Calculated properties

Compound, System, Functional, Remark, Result
"substrate-free HfO2 film with a thickness of 6 cation layers, cut parallel to the (001) plane of the polar Pca21 crystal", "c as the polar axis, biaxial strain of -3%, OH⁻/H⁺ adsorbed on the positive/negative polar surfaces, 1 each per 25 Å²", r2SCAN+rVV10, "not checked against measurements; rough, as the bare film leaves this phase", "total-energy change per pair of compensating surface charges, relative to the bare film, with H2O consumed (negative if favored) -0.919 eV"
"substrate-free ZrO2 film with a thickness of 6 cation layers, cut parallel to the (011) plane of the polar Pca21 crystal", "P_s along c, 1 × (F⁻ adsorbed on the + face, F replacing O on the − face) per cell of area 38 Å²", r2SCAN on r2SCAN+rVV10 geometries, "not checked against measurements; rough, as the bare film leaves this phase", "reaction energy per pair of surface charges added to the bare film, consuming HF and releasing H2O (negative = favorable) -1.671 eV"